Calculated properties

At the LAK on r²SCAN geometries level, an O atom (bonded to 2 Ga and 1 Zn; 3.82 Å from the defect) at interstitial H (charge +1; as a hydroxyl; nearest metals Ga at 2.4 Å, Zn at 2.5 Å, Zn at 2.6 Å, Ga at 2.7 Å and Ga at 3.0 Å) in amorphous GaZnO_x (Ga/Zn = 2/1) (remark: such values missed their lab check; a learned potential made the glass; includes a lasting rearrangement of the glass) shows a ¹⁷O quadrupolar coupling constant C_Q of 4.51 MHz.

At the r²SCAN ΔSCF level, a Zn atom (with a share of the trapped electrons; neighbours O at 1.97, 2.03 and 2.10 Å; nearest metal Zn at 2.56 Å; 1.56 Å from the defect) at an O vacancy (charge 0; the missing O was bonded to 4 Zn; nearest metals Zn at 1.6 Å, Zn at 1.7 Å, Zn at 1.8 Å, Zn at 2.5 Å and In at 3.0 Å) in amorphous In-Zn oxide (In:Zn = 1:5) (remark: not checked against measurements; a learned potential made the glass; it may ionize in a larger cell) shows a Zn 2p core-level shift (CLS) from the mean Zn binding energy in the pristine film of 0.06 eV.

According to DD-PBE0 on HSE06 geometries, a W-for-Ga substitution (W(Ga)) in GaN (charge +2, spin 1/2, about Cs symmetry, nucleus: W with 4 N at 1.91 to 1.94 Å, part of the defect and with the most spin) (remark: transition-metal guests' couplings missed their lab check; much of the isotropic part may be the PAW potential's error; the PAW potential made test molecules' isotropic parts too large; the orbital term is left out, and may be large; the isotropic part lacks core polarization) has an A_iso(¹⁸³W) of -132 MHz.

At the PBEsol on HSE06 geometries level, a W-for-Al substitution (W(Al)) in AlN (charge -1, spin 2, about Cs symmetry, nucleus: Al with 4 N at 1.83 to 1.90 Å, 3.32 Å from the atom with the most spin, mean of 2 alike) (remark: sensitive to the k-mesh; the isotropic part lacks core polarization) shows an isotropic ²⁷Al HFCC of 11.9 MHz and a ²⁷Al anisotropic hyperfine constant b (A∥ = a + 2b) of 0.51 MHz.

At the DFT (r2SCAN) level, Ag migration by the interstitial mechanism in Pd2Si in P-62m shows a Q_B(Ag, TS) from Bader charge analysis of 0.00 e, a local magnetic moment on Ag in the transition state of 0 μ_B, a relaxation volume at the saddle point of 34.7 Å3, a shortest Ag-Si interatomic distance at the saddle point of 2.49 angstrom and a shortest Ag-Pd interatomic distance at the saddle point of 2.55 angstrom.

At the r²SCAN molecular dynamics level, one impact of a neutral 25 eV Ar atom on Si(110), with one H on each top Si atom (incident along the normal, aimed at a point 0.1 Å from the highest Si atom, on a line that passes 0.91 Å from H 1.2 Å above the top and 0.10 Å from Si at the top, slab at 0 K, depths below the host's highest atom, negative above it) (remark: one trajectory, not a mean) shows a ΔPE at 333 fs of 13.44 eV and a ΔPE at 374.3 fs of 13.01 eV.

At the ωB97M-V//ωB97X-D3(BJ) level, the gas-phase dissociation Ti(OMe)4(AsH3)⁻ (in loosely held pieces) → Ti(OMe)3(AsH3) + OCH3⁻ (remark: not checked against measurements) shows a ΔE of dissociation at 0 K of 3.12 eV.

At the rev-vdW-DF2 level, the reaction SiH3CH3* → SiH2CH3* + H* on Ni/Si-terminated NiSi(111) precovered with 1.3 iPr-amd per nm² (1.54 nm² cell, iPr-amd: N,N'-diisopropylacetamidinate) (remark: not checked against measurements; an adsorbed state may be short-lived) shows a ΔE of reaction with adsorbates at infinite separation of -0.94 eV.

At the TASK on r²SCAN+rVV10 geometries level, a zero-bias MIM junction of FE HfO₂(111) (Pca2_1) with Ru(0001) on both sides (6 cation planes thick, hcp Ru strained to fit the film, abrupt single-domain model, polarization counted from cubic fluorite, with 1/2 O removed and 1/2 N added for each outermost cation at its top interface) (remark: not checked against measurements; such voltages were far off in lab checks, mostly with the wrong sign) shows a built-in voltage (Φ_Bn,top − Φ_Bn,bottom)/q at D = 0 of -0.24 V.

According to HSE06 on r²SCAN geometries, a hydroxyl's O at an O vacancy holding two H (charge +2) in amorphous In-Zn oxide (In:Zn = 1:1) (remark: such values missed their lab check; a learned potential made the glass; some sites aren't minima in HSE06; some sites include a lasting rearrangement of the glass) has a mean abs(C_Q) of ¹⁷O over 7 sites of 4.61 MHz, a smallest magnitude of C_Q = e²qQ/h for ¹⁷O among 7 sites of 3.64 MHz, a ¹⁷O C_Q magnitude (max of 7 sites) of 5.85 MHz and a ¹⁷O NQCC (C_Q) magnitude scatter (1σ, N = 7 sites) of 0.83 MHz.

According to PBEsol ΔSCF on HSE06 geometries, a Si atom (bonded to 1 H at 1.48 Å, 2 N at 1.64 to 1.71 Å and 1 O at 1.77 Å; 2.3 Å from the defect's centre; 3.7 Å into the amorphous Si2N2O from the interface) at an N vacancy (charge +1; 2.7 Å into the amorphous Si2N2O from the interface) in a stack of Si₂N₂O on (001)-oriented Si (remark: atoms' shifts narrowly missed their lab check; one small model of the interface; atoms move off their sites; the frozen core made Si's shifts 12% too large in test molecules) has a Si 2p binding energy shift with respect to the same atom without the defect of 0.90 eV, a Si 2p initial-state shift referenced to the same atom without the defect of 1.15 eV and a final-state term of ΔE_B(Si 2p) relative to the same atom in the defect-free model of -0.25 eV.

At the r²SCAN+rVV10 level, the reaction As-Se + HF → As-F + H-Se of one molecule with one As-Se bond in As₂Se₃ with an amorphous structure (in the product state after cleavage of one typical As–Se bond (length 2.4 Å, As–Se–As angle 106°, As center bound to 3 Se, departing Se to 2 As)) (remark: a learned potential made the glass) shows a QTAIM charge of the attacked As center of 1.00 e, a partial charge (Bader) on the leaving Se of -0.09 e, a net Bader charge on the reacting molecule's F of -0.70 e and a QTAIM charge of the transferred H atom of -0.08 e.

At the HSE06-D3(BJ) on r²SCAN+rVV10 geometries level, a parallel bilayer of MgCl2 on SnS2 midway between AbC AbC and AbC BcA stacking (sites lettered from the bottom, anions in capitals, strained to a common lattice) (remark: not checked against measurements) shows a ΔV (top vacuum − bottom vacuum) of 62.2 mV.

At the HSE06 on r²SCAN+rVV10 geometries level, wurtzite-type ZnO with lithium substituted on 8.33% and scandium on 8.33% of the cation sites (σ = 0, Zn₄₀Li₄Sc₄O₄₈ SQS (one configuration), homogeneous P reversal, wurtzite → h-BN-like → inverted wurtzite) shows a calculated energy band gap (at the transition state) of 2.7 eV.

According to HSE06-D3(BJ) on r²SCAN+rVV10 geometries, a single P atom on a pristine freestanding 1H-WS₂ monolayer (remark: r2SCAN+rVV10 missed the one such barrier measured; partly strain, at r2SCAN+rVV10's lattice constant) has an energy of the penetration transition state with respect to the isolated atom of 2.75 eV.

At the rev-vdW-DF2//r²SCAN+rVV10 level, the reaction F(g) → F(surface) on GaAs (110) surface, bare before adsorption, with 3.0 × 10¹⁴ F atoms/cm² adsorbed (surface unit cell of 1.35 nm²) (remark: r2SCAN+rVV10 missed its lab check on metals; a rebuilt layer, which a real surface needn't reach) shows an integral reaction energy at this coverage, averaged from zero coverage of -4.62 eV.

According to rev-vdW-DF2, BH₃* → BH₂* + H*, Ir(111), 2.5 Me-amd nm⁻² precoverage (1.61 nm² cell, Me-amd: N,N'-dimethylacetamidinate) (remark: this method missed its lab check on clean surfaces' barriers; any barrier to entering the layer is left out; no saddle was found on the path; further bonds break past the saddle; the top lies below the separated reactants or products) has an apparent activation energy along the proposed path, relative to the reactant in the gas phase of -2.63 eV.

According to r²SCAN+rVV10, one triplet O2 molecule in amorphous ZrSiO4 (at one cell's bottleneck, in a ring of 1 Zr, 5 Si and 6 O atoms, centred 1.55 Å from the nearest atom of the undisturbed glass, closest contact O to Zr 2.33 Å) (remark: not checked against measurements; a learned potential made the glass; the search can miss sites where the gas takes an electron or reacts; a lower path may be missing) has an E_TS − E_gas for permeation (TS: highest point of the easiest path through the glass, gas: free-gas reference state) of 1.98 eV, a bottleneck energy of the easiest diffusion path through the glass, relative to the most stable site of 2.19 eV and a zero-point energy (ZPE) correction to the energy barrier for permeation of 0.07 eV.

According to DFT (r2SCAN), an O atom (bonded to 1 In, 2 Ga and 1 Zn; 2.58 Å from the defect) at interstitial H (charge +1; as a hydroxyl; nearest metals Zn at 2.4 Å, Ga at 2.4 Å, Zn at 2.6 Å, In at 2.7 Å and Ga at 2.8 Å) in amorphous In-Ga-Zn-O (In:Ga:Zn = 1:1:4) (remark: not checked against measurements; a learned potential made the glass; includes a lasting rearrangement of the glass; without the cell's charged background, about 0.2 eV higher per unit of positive charge; with the core hole its sign may differ) has an initial-state contribution to the O 1s binding energy shift from the average over O atoms in the defect-free film of 0.61 eV and an initial-state contribution to the O 1s binding energy shift, referenced to the same atom with no defect present of 0.01 eV.

At the optB86b-vdW level, monolayer MoS2 on a polar monolayer of CuGaP2Se6 (2×2 on 1×1 cells, the polar layer strained to fit, the polar layer's dipole away from MoS2, which lies on its side without the Cu) (remark: not checked against measurements; sensitive to the choice of valence shells) shows an interlayer binding energy of 20.26 meV/Å^2 and an interlayer distance between facing atomic planes of 3.350 angstrom.

At the DFT (r2SCAN) level, the 12 O atoms (those within 4 Å of the defect) at an O vacancy (charge +2; the missing O was bonded to 4 Ga; nearest metals Ga at 2.0 Å, Ga at 2.1 Å, Ga at 2.5 Å, Ga at 2.7 Å and Ga at 3.1 Å) in amorphous Ga2O3 (remark: not checked against measurements; a learned potential made the glass; without the cell's charged background, about 0.2 eV higher per unit of positive charge) shows a mean initial-state O 1s core-level shift (CLS) in binding energy vs. the same atoms without the defect of 0.22 eV.

At the DFT (r2SCAN) level, RhSi in P2₁3 (B20 structure, tensile strain along [111] with all other stress components zero) shows a Young's modulus E in the linear elastic regime of 270 GPa.

According to r²SCAN+rVV10, the reaction Si-C + HBr → Si-Br + H-C of one molecule with one Si-C bond in a-SiOCN (11 at.% H, Si₄₀O₄₀N₁₈C₁₀H₁₄ supercell) (at one 1.88 Å bond picked as typical, with the attacked Si bonded to 2 O, 1 N and 1 C, and the leaving C to 2 H and 2 Si at angles of 106°, 106° and 129° to the bond, before the molecule comes) (remark: the glass is a bond-switching model) has a QTAIM charge of the attacked Si center of 3.11 e and a partial charge (Bader) on the leaving C of -1.49 e.

At the DFT (r2SCAN) level, an O atom (bonded to 3 Ga; to 2 Ga and 1 Zn without the defect; 2.59 Å from the defect) at interstitial H (charge -1; as H on metal; nearest metals Ga at 1.6 Å, Zn at 2.0 Å, Ga at 3.1 Å, Zn at 3.1 Å and Zn at 3.2 Å) in amorphous GaZnO_x (Ga/Zn = 5/1) (remark: such values missed their lab check; a learned potential made the glass; usually not the lowest form at this charge; includes a lasting rearrangement of the glass) shows a ¹⁷O quadrupolar coupling constant C_Q of 3.81 MHz and an asymmetry parameter of the nuclear quadrupole interaction of 0.52.

According to DFT (r2SCAN), an O atom (bonded to 1 In and 2 Ga; 2.58 Å from the defect) at interstitial H (charge -1; as H on metal; nearest metals Ga at 1.5 Å, Ga at 2.6 Å, Ga at 2.6 Å, In at 2.9 Å and Zn at 3.2 Å) in amorphous In-Ga-Zn oxide (In:Ga:Zn = 1:4:1) (remark: such values missed their lab check; a learned potential made the glass; usually not the lowest form at this charge; includes a lasting rearrangement of the glass) has a ¹⁷O quadrupolar coupling constant C_Q of 5.24 MHz and an asymmetry parameter of the nuclear quadrupole interaction of 0.35.

At the transition-state theory on r²SCAN+rVV10 with PBEsol's prefactor level, a single iridium adatom at the B-type step edge, with its triangular microfacet, on zirconium (0001) (remark: this method missed its lab check on barriers; the slab's magnetism may be an artefact; only a scale, as the barrier is under 3 kT) shows a jump rate per path parallel to the step at its foot, 400 °C of 1.3e+11 s⁻¹.

According to harmonic transition-state theory on r²SCAN+rVV10//rev-vdW-DF2, CH₂CHC* dissociating to CHCHC* + H* on Al/Cu-terminated θ-CuAl₂(101) (remark: the same calculation in rev-vdW-DF2 missed its lab check on barriers; the surface itself rearranges) has a log₁₀ of the forward rate constant k_f (s⁻¹) at 200 °C of 1.9, a log₁₀ of the forward rate constant k_f (s⁻¹) at 300 °C of 3.9, a log₁₀ of the forward rate constant k_f (s⁻¹) at 400 °C of 5.3 and a log10(k_rev/s⁻¹) at 300 °C, per site at unit coverages of 3.4.

At the harmonic transition-state theory on r²SCAN+rVV10//rev-vdW-DF2 level, the reaction tmm* → CH2C(CH)CH2* + H* on Al/Ru-terminated RuAl(110) (tmm: trimethylenemethane) (remark: the same calculation in rev-vdW-DF2 missed its lab check on barriers; the slab's lower magnetic state isn't used) shows a log₁₀ of the forward rate constant k_f (s⁻¹) at 200 °C of 10.1, a log₁₀ of the forward rate constant k_f (s⁻¹) at 300 °C of 10.6, a log₁₀ of the forward rate constant k_f (s⁻¹) at 400 °C of 10.9 and a log10(k_rev/s⁻¹) at 300 °C, per site at unit coverages of 7.7.

At the CCSD(T)//ωB97X-D3(BJ) level, the gas-phase DEA pathway of Pt(CO)₃(NH₃) with Pt(CO)₃⁻ as the ionic fragment and NH₃ as the neutral fragment (remark: not checked against measurements) shows a thermodynamic threshold energy at 0 K of -1.03 eV.

According to HISS, an O vacancy with added H near the interface of amorphous Al2O3 on amorphous SiO2 (2.1 Å into the amorphous Al2O3 from interface 1) (remark: one site in one model; a metastable level in HSE06; the passivant doesn't stay bonded at the defect; its depth differs with its charge; the same calculation in HSE06 missed its lab check) has a defect level (+2/+1) above E_V of a-Al₂O₃ of 1.52 eV.

At the r²SCAN+rVV10 level, the etch step (*O)2SiF2 + H2O(g) → (*O)SiF2(OH) + *OH (H2O breaking the Si-O back bond; once the site has reacted with 1 HF) on a-SiO₂ with 4.1 F atoms/nm² (Si site with initial bond lengths Si-F 1.56, 1.57 Å and Si-O 1.60, 1.60 Å, breaking the 1.60 Å bond, 1.45 nm² cell) (remark: one patch of a glass that a learned potential made; one site of one small amorphous model; the surface is metastable, as it has a lower form) shows a Si-O distance at the transition state (a bond that the reaction forms) of 1.74 Å, a O-H distance at the transition state (a bond that the reaction forms) of 1.26 Å, a scissile O–H bond length in the transition structure of 1.16 angstrom, a scissile Si–O bond length in the transition structure of 2.01 angstrom and a transition-state imaginary frequency ν‡ (lower limit) of 843 cm⁻¹.

According to r²SCAN ΔSCF, an In atom (with a share of the trapped electrons; neighbours O at 2.19, 2.19, 2.20 and 2.23 Å; nearest metal In at 2.77 Å; 4.04 Å from the defect) at interstitial H (charge -1; as a hydroxyl; nearest metals Ga at 2.4 Å, In at 2.7 Å, In at 2.8 Å, Ga at 2.8 Å and In at 3.0 Å) in amorphous InGaO_x (In/Ga = 2/1) (remark: not checked against measurements; a learned potential made the glass; it may ionize in a larger cell; metals trap two of the electrons, and in HSE06 such forms are almost never as stable as charge +1; without the cell's charged background, about 0.2 eV higher per unit of positive charge) has an In 3d core-level shift (CLS) from the mean In binding energy in the pristine film of -0.47 eV.